First-principles data

| Compound | Case | Method | Remark | Result |
|---|---|---|---|---|
| SiMeCl3 adsorbed on hydroxylated α-Al2O3(0001), with 15.3 bridging OH per nm² | coverage 0.73 per nm², intact | RPBE-D3//r²SCAN+rVV10 | not checked against measurements | electronic adsorption energy ΔE_ads, exothermic negative -0.59 eV |
| AsH3 adsorbed at the bare (110) facet of RuAl | coverage 1.00 per nm², intact | rev-vdW-DF2 | the same calculation in r2SCAN+rVV10 missed its lab check; at best metastable, as a reacted form is lower in r2SCAN+rVV10 | electronic adsorption energy ΔE_ads, exothermic negative -1.33 eV |
| SF6 on rutile TiO2(110) with a chlorinated surface of 2.6 terminal and 2.6 bridging Cl per nm² | coverage 0.87 per nm², intact | HSE06-D3//r²SCAN+rVV10 | not checked against measurements; depends on the slab's thickness | electronic adsorption energy ΔE_ads, exothermic negative -0.45 eV |
| H2/fluorinated m-ZrO2(-111) (18.0 F nm⁻²) | coverage 0.75 per nm², intact | r²SCAN+rVV10 | not checked against measurements; the surface is metastable, as it has a lower form | electronic adsorption energy ΔE_ads, exothermic negative -0.10 eV |
| Hf(NMe2)4 adsorbed on bare hexagonal La2O3(0001) | coverage 0.83 per nm², intact | ωB97M-V//r²SCAN+rVV10 | not checked against measurements | electronic adsorption energy ΔE_ads, exothermic negative -2.80 eV |
| pyrrole adsorbed on bare Ir(111) | coverage 0.98 per nm², intact | r²SCAN+rVV10 | this method missed its lab check | electronic adsorption energy ΔE_ads, exothermic negative -2.09 eV |
| AlHMe2 adsorbed on Si(100)-(2×1), with one Cl on each dimer atom | coverage 0.85 per nm², intact | RPBE-D3//r²SCAN+rVV10 | not checked against measurements; counts from the monomer, though the vapour can be largely dimers; at best metastable, as a reacted form is lower in r2SCAN+rVV10 | electronic adsorption energy ΔE_ads, exothermic negative -0.24 eV |
| Mo(CO)6 adsorbed on Si-terminated tetragonal MoSi2(112) precovered with 15.7 Si per nm² | 1.65 nm² cell | rev-vdW-DF2 | this method missed its lab check on clean surfaces; the surface itself rearranges; the layer rearranges into a lower form than its reference; the search may have missed a lower arrangement of the layer; the layer is metastable | adsorbate binding energy (negative = attractive) -1.05 eV |
| N2H4 adsorbed on AlN(0001), with NH2 on three in four of the top Al atoms and NH3 on the rest | coverage 1.00 per nm², intact | RPBE-D3//r²SCAN+rVV10 | not checked against measurements; the slab has an unscreened polarization field | electronic adsorption energy ΔE_ads, exothermic negative -0.36 eV |
| Al(N(CH3)2)2(CH3) adsorbed on Al-terminated Al3Ti(110) | - | RPBE//rev-vdW-DF2 | the same calculation in rev-vdW-DF2 missed its lab check | adsorbate binding energy (negative = attractive) -1.10 eV; formation energy referenced to solid Al and gas-phase CH4, NH3 and H2 3.82 eV |
| SiMe3(NMe2) adsorbed on dried amorphous SiO2, with strained, exposed Si and 1.4 free OH per nm² | coverage 0.69 per nm², intact | RPA+rSE@PBEsol//r²SCAN+rVV10 | not checked against measurements; one small patch, and a learned potential made the glass; the surface is metastable, as it has a lower form | electronic adsorption energy ΔE_ads, exothermic negative -1.91 eV |
| Hdmap adsorbed on Ni-terminated δ-Ni2Si(100) (axes b < a < c) | Hdmap: 1-dimethylamino-2-propanol | optB88-vdW//rev-vdW-DF2 | the same calculation in rev-vdW-DF2 missed its lab check | adsorbate binding energy (negative = attractive) -1.87 eV; ΔE_form (ref. CH4(g), H2O(g), NH3(g), H2(g)) 2.62 eV |